When a Ga-site vacancy complexed with O incorporated on the P sublattice in GaP (charge 0, spin 1, about C3v symmetry, nucleus: P with 4 Ga at 2.36 to 2.37 Å, 3.91 Å from the atom with the most spin, mean of 3 alike) is calculated with PBEsol on HSE06 geometries (remark: the isotropic part lacks core polarization; in a test radical the isotropic part was over 25% off the all-electron value), the isotropic component of the phosphorus-31 hyperfine tensor is 10.7 MHz and the ³¹P anisotropic hyperfine coupling constant b (A∥ = a + 2b) is 7.10 MHz.
When one triplet O2 molecule in Si44O66 model of amorphous SiOₓ with x = 1.5 (at one cell's lowest site, centred 3.03 Å from the nearest atom of the undisturbed glass, closest contact O to O 3.10 Å) is calculated with PBE0-D3(BJ) on r²SCAN+rVV10 geometries (remark: not checked against measurements; the glass is a bond-switching model; the search can miss sites where the gas takes an electron or reacts), the solution energy (relative to the free gas, negative if bound) is -0.22 eV.
We ran RPBE//r²SCAN+rVV10 on the reaction O-H* + ZrCl4 → O-ZrCl3* + HCl (first ligand exchange) on amorphous InGaZnO4 with 6.9 OH per nm² (1.16 nm² cell) (remark: not checked against measurements; one patch of a glass that a learned potential made) and found that its E(separated products) − E(separated reactants) at the best site found is -0.31 eV.
When Cu_i migration in anatase TiO2 (space group I41/amd) (path: the lowest for long-range travel, charge +1) is calculated with r²SCAN (remark: not checked against measurements), the migration barrier is 0.58 eV, the migration volume ΔVm = ∂Em/∂P is 1.5 Å3, the rate of change of the diffusion barrier with equibiaxial tensile strain in the (001) plane is -12 meV/%, the (∂Em/∂ε)_min over orientations, uniaxial stress along [100], tension positive is -71 meV/% and the (∂Em/∂ε)_max over orientations, uniaxial stress along [100], tension positive is 61 meV/%.
We ran ωB97X-D3(BJ) on the gas-phase ligand exchange MoH2(EtCp)2 + Zn(C2H5)2 → MoH(C2H5)(EtCp)2 + ZnH(C2H5) and found that its r_Mo–C (new bond in product 1) is 2.24 Å, its first-product Mayer bond order for the newly created Mo–C bond is 0.95, its Hirshfeld partial charge on the Mo atom of the first product is 0.41 e, its d(Zn–H) of the new bond in the second product is 1.54 Å, its Mayer bond index for the Zn-H bond formed in the second product is 0.94 and its Hirshfeld partial charge q(Zn) in the second product is 0.41 e.
When a Ga atom (bonded to 5 O; 3.24 Å from the defect) at an O vacancy holding two H (charge +2; as one H on metal and a hydroxyl; the missing O was bonded to 3 Ga; nearest metals Ga at 1.8 Å, Ga at 1.9 Å, Ga at 2.3 Å, Ga at 3.0 Å and Ga at 3.7 Å) in am-Ga2O3 is calculated with LAK on r²SCAN geometries (remark: such values missed their lab check; a learned potential made the glass), the ⁷¹Ga quadrupolar coupling constant C_Q is 8.3 MHz.
We ran PBE0-D3(BJ)/SMD//B3LYP-D4 on the aqueous cleavage of the B-O bond of B(OH)2-OSi(OH)3 (a cluster model of borosilicate glass) by OH⁻ (1 further explicit water, etchant at 1 mol/L, associative path) (remark: this method missed its lab check; with so few waters the barrier may be far off) and found that its maximum Gibbs energy rise from the reactants or any minimum to a later transition state at 25 °C is 51.6 kJ mol⁻¹ and its lg(k/s⁻¹) per bond from Eyring theory at 25 °C and c(etchant) = 1 mol/L is 3.8.
When Ga on Al's site next to Ge on Al's site in α-Al2O3 (space group R-3c) (charge 0, spin 1/2, about C3 symmetry, nucleus: Al with 6 O at 1.84 to 1.99 Å, 3.47 Å from the atom with the most spin, mean of 3 alike) is calculated with PBEsol on HSE06 geometries (remark: this charge is never the stable one; the isotropic part lacks core polarization), the isotropic ²⁷Al HFCC is 5.43 MHz and the b(²⁷Al) = (A∥ − A_iso)/2 is 0.74 MHz.
We ran RPBE//r²SCAN+rVV10 on the removal of one surface atom as SiF(g) on 4H-SiC(000-1) surface with every top C atom bearing one H, once 2.0 HF/nm² have been adsorbed (0.98 nm² cell) (remark: not checked against measurements; a rebuilt layer, which a real surface needn't reach; an upper bound; on the hexagonally stacked one of this polytype's two terraces) and found that its energy required for removal at the least strongly held site found, any ligands being taken from the surface is 8.02 eV.
When the reaction Si-H + HBr → Si-Br + H2 of one molecule with one Si-H bond in hydrogenated amorphous silicon carbonitride (SiCN:H) with 21% H (modelled as Si46N32C26H28) (at one 1.49 Å bond picked for a low product, with the attacked Si bonded to 1 H, 2 N and 1 C, and the leaving H to 1 Si) is calculated with r²SCAN on r²SCAN+rVV10 geometries (remark: barely checked against measurements; the glass is a bond-switching model; this glass's gap and easiest reactions may be those of defects; probably about 0.2 eV too low, to judge by coupled cluster on molecules), the relative TS energy ΔETS (w.r.t. the gas-phase reactant and guest-free glass) is 1.43 eV and the energy barrier relative to the most stable pre-reaction complex at the bond is 1.17 eV.
When 3C-SiC:Tl (F-43m, [Tl] = 1.5×10²¹ cm⁻³, 3.12% of C sites) (periodic array of neutral dopants, at the undoped r2SCAN lattice, no spin-orbit coupling) is calculated with LAK on r²SCAN geometries (remark: not checked against measurements; the conduction band edge is ill-defined), the doping-induced shift ΔE of the lowest sublevel of the split CB edge for minority-spin electrons is -0.505 eV, the spectral weight of the lowest component of the split conduction band minimum in the minority-spin channel is 30 %, the change in energy with doping of the next-to-lowest level split from the bottom of the conduction band, for minority spin is 0.211 eV and the spectral weight of the second-lowest-energy component of the split conduction band minimum in the minority-spin channel is 63 %.
We ran GGA-PBEsol on the band of the antisymmetric Ta-Cl stretch of Cl bonded to Mo and Ta (mixed with the symmetric Mo-Cl stretch of Cl bonded to three Mo; one mode per cell) at the reacting site after the step TaCl5 → TaCl4* + Cl* on clean Mo(110) (1.1 nm² cell) (remark: not checked against measurements; the product may have lower forms) and found that its surface-normal component of the infrared intensity per cell is 0.9 km/mol.
When GaAlAs2:C (P-4m2, [C] = 6.8×10²⁰ cm⁻³, 3.12% of As sites) (ordered alloy, periodic array of neutral dopants, at the undoped r2SCAN lattice, site symmetry mm2) is calculated with r²SCAN (remark: not checked against measurements), the average C nearest-neighbor distance is 2.039 Å, the smallest interatomic separation between C and its nearest neighbors (NN) is 2.019 Å, the max. C NN distance is 2.059 Å, the shift of C away from its nominal lattice site is 0.03 Å and the average distance from the original host atom to its nearest neighbors before substitution is 2.457 Å.
We ran r²SCAN+rVV10//rev-vdW-DF2 on Ni(iPr-dad)2 adsorbed on Al-terminated Ni2Al3(10-11) (iPr-dad: 1,4-diisopropyl-1,4-diazabutadiene) (remark: the same calculation in rev-vdW-DF2 missed its lab check on binding energies) and found that its harmonic free energy of adsorption at 10 Pa and 200 °C is -1.16 eV, its harmonic free energy of adsorption at 10 Pa and 300 °C is -0.85 eV and its harmonic free energy of adsorption at 10 Pa and 400 °C is -0.54 eV.
When a Zn atom (bonded to 4 O; 3.38 Å from the defect) at an O vacancy with one H 2.6 Å away (charge +1; as H on metal; the missing O was bonded to 1 In and 3 Zn; the metals nearest to the vacant site are Zn at 2.4 Å, Zn at 2.6 Å, Zn at 2.7 Å, In at 2.9 Å and Zn at 3.1 Å) in amorphous In-Zn oxide (In:Zn = 1:5) is calculated with LAK on r²SCAN geometries (remark: such values missed their lab check; a learned potential made the glass; includes a lasting rearrangement of the glass), the ⁶⁷Zn NQCC (C_Q) is -21.5 MHz.
We ran r²SCAN on a Zn atom (bonded to 4 O; 3.98 Å from the defect) at an O vacancy with one H 2.1 Å away (charge -1; as H on metal; the missing O was bonded to 1 In, 1 Ga and 1 Zn; the metals nearest to the vacant site are Zn at 1.5 Å, Ga at 1.6 Å, In at 2.4 Å, Ga at 3.1 Å and Zn at 3.3 Å) in amorphous In-Ga-Zn-O (In:Ga:Zn = 1:3:2) (remark: such values missed their lab check; a learned potential made the glass; the structure isn't a minimum in HSE06; metals trap two of the electrons, and in HSE06 such forms are almost never as stable as charge +1) and found that its ⁶⁷Zn NQCC (C_Q) is 13.0 MHz and its electric-field-gradient (EFG) asymmetry η is 0.76.